DFT results

1. tetragonal Hf2CuIn in P4/mmm: HSE06 formation energy from the elements -0.12 eV/atom
2. orthorhombic Re2CoSn3 in Cmmm: HSE06 formation energy from the elements 0.32 eV/atom